First-principles data

(001) Ta3Mo surface (Pmma), d_slab = 9.2 Å by HSE06 hybrid DFT (remark: doubtful: it includes the strain energy of another functional's geometry) → surface formation energy 2.7 J/m^2